Computed values

HZO (Pc, monoclinic), F on the O site, polar orthorhombic phase, Hf and Zr in alternate (001) planes, charge 0, spin 1/2, on the O site with 1 Hf and 2 Zr at a mean 2.11 Å, about C1 symmetry, nucleus: Zr with 6 O at 2.11 to 2.39 Å and 1 F at 2.20 Å, with the most spin; HSE06 (remark: not checked against measurements); quadrupole interaction constant eQV_zz/h for zirconium-91: 24.8 MHz; EFG asymmetry parameter η: 0.46
monoclinic zirconia (P2_1/c, monoclinic), Fe on the Zr site, charge +1, spin 5/2, about C1 symmetry, nucleus: Zr with 7 O at 2.04 to 2.29 Å, 3.15 Å from the atom with the most spin; HSE06 (remark: not checked against measurements); quadrupole interaction constant eQV_zz/h for zirconium-91: -22.5 MHz; EFG asymmetry parameter η: 0.21